Calculations on Y3Co2Al9 (space group C2/m) with GGA-PBEsol (remark: doubtful: it relaxed to a cell whose proportions differ from the given one's by over 8%) yield a density of states within about 0.4 eV of the Fermi energy of 0.426 states/eV per atom.
Calculations on Pt4Zn3Al (space group Fmmm) with HSE06 hybrid DFT yield a calculated band gap E_g of 0.00 eV.
Calculations on the point defect Ta_Mg (3-fold site) in Mg3BN3 (magnesium boron nitride) (space group P63/mmc) (substitution level 1/24) with r2SCAN+rVV10 yield a substitution energy E_sub of 2.71 eV.
Calculations on NbPtS4 (space group P2/m) with GFN1-xTB (tight binding) (remark: doubtful: the cell and its end members may not have kept one structure) yield an excess enthalpy over a mechanical mixture of P-3m1 PtS2 and P-3m1 NbS2 of -107.3 meV atom⁻¹.
With rSCAN, we obtain for S substituting for I in CsH2I (space group Pmmn) (1 in 8) a calculated largest gap near E_F of 3.089 eV and a calculated HOMO-LUMO gap of 1.069 eV.
Calculations on the point defect Bi_Si in MgLaRhSi2 (space group I-4m2) (substitution level 1/10) with HISS yield a density of states within about 0.4 eV of the Fermi energy of 0.288 states/eV per atom.
Calculations on the (110) Pd2AuCu3 surface (space group P4/mmm) (4.3 Å slab) with GGA-PBEsol yield a surface formation energy of 1.59 J m⁻².
With HSE06 hybrid DFT, we obtain for ZrTi2NiSi4 (space group Pm) a density of states within about 0.4 eV of the Fermi energy of 0.385 states/eV per atom.
With HSE12, we obtain for RuCo2Al3 (space group P4/mmm) a calculated band gap E_g of 0.00 eV.
Calculations on the (10-10) SrMgAg2In2 surface (space group P-3m1) (12.3 Å slab) with HSE06 hybrid DFT (remark: doubtful: it includes the strain energy of another functional's geometry) yield a surface formation energy of 0.88 J m⁻².
With HSE06 hybrid DFT, we obtain for Fe16Al15Pt (space group Fm-3m) a density of states within about 0.4 eV of the Fermi energy of 0.274 states/eV per atom, a spin polarization around the Fermi energy of -35.28 % and a highest spin moment of any atom of 2.127 μ_B.
With GGA-PBEsol, we obtain for the point defect Lu_Ba in Ba2LaNbO6 (space group C2/m) (substitution level 1/6) a calculated largest gap near E_F of 3.306 eV and a calculated HOMO-LUMO gap of 0.000 eV.
With optB88-vdW, we obtain for TaW2Mo5 (space group P42/mmc) a density of states within about 0.4 eV of the Fermi energy of 0.496 states/eV per atom.
With r2SCAN meta-GGA, we obtain for the point defect W_Mo (site 1 of 2) in Hg2Mo2O7 (space group P-1) (substitution level 1/8) (remark: doubtful: two programs disagree under PBEsol) a substitution energy E_sub of -0.81 eV.
With r2SCAN+SOC, we obtain for the (10-11) Sr4S3 surface (space group R-3m) (10.9 Å slab) an electron work function of 3.41 eV.
With r2SCAN meta-GGA, we obtain for Mn substituting for Ge in GeS2 (space group I-42d) (1 in 10) a total spin moment per cell of 3 μ_B and a highest spin moment of any atom of 3.183 μ_B.
With SevenNet-0 (machine-learned potential), we obtain for PtPdTe2Se2 (space group Pc) (remark: without LO-TO splitting) a top zone-centre optical mode of 139 cm^-1.
Calculations on Sc2W2C3 (space group C2/m) with GGA-PBEsol yield a compression modulus of 177 GPa.
With r2SCAN meta-GGA, we obtain for the neutral point defect V_Hf in Hf2RuZn (space group P4/mmm) (32-site supercell) an average outward displacement of the defect's nearest neighbors of -0.032 Å and a largest atomic shift in the host crystal of 0.211 Å.
With GAM, we obtain for Hf2AgCu (space group P4mm) a density of states within about 0.2 eV of the Fermi energy of 0.544 states/eV per atom and an average v_F of 4.295 10⁵ m/s.
With GGA-PBEsol, we obtain for W2B3 (space group Imm2) a formation energy per atom of -0.35 eV per atom.
Calculations on the (11-20) surface of CoRhF6 (space group R-3) (7.4 Å film) with HISS (remark: doubtful: this k-mesh is coarse for a metal) yield a conduction band minimum below the vacuum level of 7.20 eV.
Calculations on the neutral point defect V_P (site 2 of 5) in In7GaP5As3 (space group P3m1) (48-atom supercell, referenced to the pure elements) with r2SCAN+rVV10 yield a defect formation enthalpy ΔH_f of 2.90 eV.
Calculations on the neutral point defect V_Al (site 2 of 3) in CaCu6Al6 (space group C2/m) (26-atom supercell, referenced to the pure elements) with r2SCAN+D3(BJ)-ATM yield a defect formation enthalpy ΔH_f of 2.04 eV.
Calculations on the (10-10) ZrPtSi surface (space group P63mc) (14.6 Å slab) with PET-MAD-S 1.6 (machine-learned potential) yield a surface formation energy of 2.20 J m⁻².
With r2SCAN meta-GGA, we obtain for the point defect Si_Sb in AgCuSb (space group P4/nmm) (substitution level 1/8) a substitution energy E_sub of 0.57 eV.
With r2SCAN meta-GGA, we obtain for CoCu2 (space group P-6m2) a calculated band gap E_g of 0.00 eV.
With HSE06 hybrid DFT, we obtain for the point defect Cl_F (1-fold site) in CsSbF4 (cesium tetrafluoroantimonate(III)) (space group C2) (substitution level 1/16) a substitution energy E_sub of 2.04 eV.
With MGGAC, we obtain for Bi substituting for Sn in BaAu2SnS4 (space group C2221) (1 in 4) a calculated largest gap near E_F of 1.321 eV and a calculated HOMO-LUMO gap of 0.000 eV.
With AM05, we obtain for the neutral point defect Co_Fe (site 5 of 5) in Fe7CoB4 (space group Amm2) (36-atom supercell, referenced to the pure elements) (remark: doubtful: it includes the strain energy of another functional's geometry) a defect formation enthalpy ΔH_f of 0.15 eV.
Calculations on the (110) fluorite neptunium(IV) oxide surface (9.4 Å slab) with r2SCAN meta-GGA (remark: doubtful: it includes the strain energy of another functional's geometry) yield a surface formation energy of 1.35 J m⁻².
Calculations on Hf3Zn2Pb (space group P4/mmm) with HSE12s yield a density of states within about 0.4 eV of the Fermi energy of 0.587 states/eV per atom.